Calculated properties

Q: What does r2SCAN+rVV10 give for C<sub>14</sub>H<sub>16</sub>N<sub>2</sub> (P2<sub>1</sub>/c, no. 14)?
A: The average Bader charge of C is 0.09 e, the average Bader charge of H is 0.09 e and the average Bader charge of N is -1.29 e.

Task: estimate the r2SCAN result for CuMg<sub>3</sub>Pd<sub>6</sub> (P2<sub>1</sub>/m, no. 11).
Answer: average Bader charge of Mg 1.59 e, average Bader charge of Pd -0.82 e and average Bader charge of Cu 0.15 e

Q: What does r2SCAN give for AcPt<sub>2</sub>Th (R-3m, no. 166)?
A: The average Bader charge of Ac is 1.66 e, the average Bader charge of Th is 1.89 e and the average Bader charge of Pt is -1.77 e.

Q: What does r2SCAN give for K2In2GeO6 (C2/m)?
A: The average Bader charge of K is 0.85 e, the average Bader charge of In is 1.90 e, the average Bader charge of Ge is 2.44 e and the average Bader charge of O is -1.32 e.

Q: What does r2SCAN give for CaNaNi (P-3m1, no. 164)?
A: The average Bader charge of Na is 0.31 e, the average Bader charge of Ca is 0.84 e and the average Bader charge of Ni is -1.15 e.

Q: What does r2SCAN give for La2TiIr4Ge3 (P-4m2)?
A: The average Bader charge of La is 1.59 e, the average Bader charge of Ti is 1.39 e, the average Bader charge of Ir is -1.25 e and the average Bader charge of Ge is 0.14 e.

Task: estimate the r2SCAN+rVV10 result for MnTe<sub>5</sub>Zn<sub>4</sub> (I-4, no. 82).
Answer: average Bader charge of Zn 0.60 e, average Bader charge of Mn 0.96 e and average Bader charge of Te -0.67 e

Q: What does r2SCAN give for Pd<sub>3</sub>Ru<sub>3</sub>Ta<sub>2</sub> (Pmmm, no. 47)?
A: The average Bader charge of Ta is 1.49 e, the average Bader charge of Ru is -0.42 e and the average Bader charge of Pd is -0.58 e.

Task: estimate the r2SCAN result for TiFeRhSn (F-43m).
Answer: average Bader charge of Ti 1.38 e, average Bader charge of Fe -0.25 e, average Bader charge of Rh -1.24 e and average Bader charge of Sn 0.11 e

Q: What does r2SCAN give for Mo<sub>3</sub>Ti<sub>4</sub>Zn (Pmmm, no. 47)?
A: The average Bader charge of Ti is 1.10 e, the average Bader charge of Mo is -1.15 e and the average Bader charge of Zn is -0.97 e.

Task: estimate the r2SCAN result for BIn<sub>2</sub>Ir<sub>2</sub> (Immm, no. 71).
Answer: average Bader charge of Ir -0.92 e, average Bader charge of In 0.78 e and average Bader charge of B 0.27 e

Q: What does r2SCAN give for LiS<sub>6</sub>Te<sub>2</sub>Tl<sub>3</sub> (C2/m, no. 12)?
A: The average Bader charge of Li is 0.91 e, the average Bader charge of Tl is 0.60 e, the average Bader charge of Te is 1.25 e and the average Bader charge of S is -0.87 e.

Task: estimate the r2SCAN result for La<sub>2</sub>Pd<sub>5</sub>Sn<sub>3</sub> (Ibam, no. 72).
Answer: average Bader charge of La 1.64 e, average Bader charge of Pd -0.78 e and average Bader charge of Sn 0.21 e

Q: What does r2SCAN give for Ba3LaTi2O9 (P-3m1)?
A: The average Bader charge of Ba is 1.58 e, the average Bader charge of La is 2.09 e, the average Bader charge of Ti is 2.31 e and the average Bader charge of O is -1.27 e.

Task: estimate the r2SCAN result for CaO<sub>4</sub>Rh<sub>2</sub> (Fd-3m, no. 227).
Answer: average Bader charge of Ca 1.58 e, average Bader charge of Rh 1.33 e and average Bader charge of O -1.06 e

Task: estimate the r2SCAN result for IrMg<sub>2</sub>P (Amm2, no. 38).
Answer: average Bader charge of Mg 1.60 e, average Bader charge of Ir -2.08 e and average Bader charge of P -1.13 e

Task: estimate the r2SCAN+rVV10 result for SeSiTa (P4/nmm, no. 129).
Answer: average Bader charge of Ta 1.34 e, average Bader charge of Si -0.44 e and average Bader charge of Se -0.90 e

Task: estimate the r2SCAN result for MgPt<sub>2</sub>Y (P4/mmm, no. 123).
Answer: average Bader charge of Y 1.75 e, average Bader charge of Mg 1.62 e and average Bader charge of Pt -1.68 e

Task: estimate the r2SCAN result for Cu<sub>2</sub>Si<sub>3</sub>Y<sub>2</sub> (Cmcm, no. 63).
Answer: average Bader charge of Y 1.62 e, average Bader charge of Cu -0.31 e and average Bader charge of Si -0.87 e

Task: estimate the r2SCAN result for Au<sub>2</sub>Be<sub>2</sub>Cu<sub>3</sub> (C2/m, no. 12).
Answer: average Bader charge of Cu -0.17 e, average Bader charge of Au -1.24 e and average Bader charge of Be 1.50 e

Q: What does r2SCAN give for CsO<sub>8</sub>S<sub>2</sub>Sb (P2<sub>1</sub>2<sub>1</sub>2<sub>1</sub>, no. 19)?
A: The average Bader charge of Cs is 0.94 e, the average Bader charge of Sb is 2.14 e, the average Bader charge of S is 4.04 e and the average Bader charge of O is -1.39 e.

Q: What does r2SCAN+rVV10 give for CrCuFrTe<sub>3</sub> (P2<sub>1</sub>/m, no. 11)?
A: The average Bader charge of Fr is 0.77 e, the average Bader charge of Cu is 0.21 e, the average Bader charge of Cr is 1.01 e and the average Bader charge of Te is -0.66 e.

Q: What does r2SCAN give for Y3MgCo8 (R3m)?
A: The average Bader charge of Y is 1.47 e, the average Bader charge of Mg is 1.53 e and the average Bader charge of Co is -0.74 e.

Task: estimate the r2SCAN result for AsLa<sub>2</sub>Pd<sub>3</sub> (Fmmm, no. 69).
Answer: average Bader charge of La 1.64 e, average Bader charge of Pd -0.80 e and average Bader charge of As -0.87 e

Q: What does r2SCAN give for Mg<sub>3</sub>Rh<sub>2</sub>Zr (Amm2, no. 38)?
A: The average Bader charge of Mg is 1.42 e, the average Bader charge of Zr is 1.01 e and the average Bader charge of Rh is -2.63 e.

Q: What does r2SCAN give for Ni6Ga2H (Fm-3m)?
A: The average Bader charge of Ni is -0.11 e, the average Bader charge of Ga is 0.45 e and the average Bader charge of H is -0.25 e.

Task: estimate the r2SCAN result for AuBa<sub>2</sub>Ge<sub>4</sub>Zn<sub>3</sub> (P-4m2, no. 115).
Answer: average Bader charge of Ba 1.25 e, average Bader charge of Au -0.76 e, average Bader charge of Zn 0.09 e and average Bader charge of Ge -0.50 e

Q: What does r2SCAN+rVV10 give for Ca<sub>2</sub>LaSrTe<sub>4</sub> (P2/m, no. 10)?
A: The average Bader charge of Sr is 1.43 e, the average Bader charge of Ca is 1.45 e, the average Bader charge of La is 1.60 e and the average Bader charge of Te is -1.48 e.

Task: estimate the r2SCAN+rVV10 result for Ba<sub>5</sub>I<sub>5</sub>Tl (C2/m, no. 12).
Answer: average Bader charge of Tl -2.25 e, average Bader charge of Ba 1.30 e and average Bader charge of I -0.85 e

Q: What does r2SCAN give for N<sub>2</sub>OTaY (P-1, no. 2)?
A: The average Bader charge of Y is 2.14 e, the average Bader charge of Ta is 2.71 e, the average Bader charge of O is -1.41 e and the average Bader charge of N is -1.72 e.

Q: What does r2SCAN+rVV10 give for CsK<sub>2</sub>O<sub>2</sub>Pt (Pnnm, no. 58)?
A: The average Bader charge of Cs is 0.79 e, the average Bader charge of K is 0.79 e, the average Bader charge of Pt is -0.02 e and the average Bader charge of O is -1.18 e.

Task: estimate the r2SCAN result for Ga<sub>2</sub>PtZr<sub>5</sub> (I4/mcm, no. 140).
Answer: average Bader charge of Zr 1.19 e, average Bader charge of Pt -2.72 e and average Bader charge of Ga -1.60 e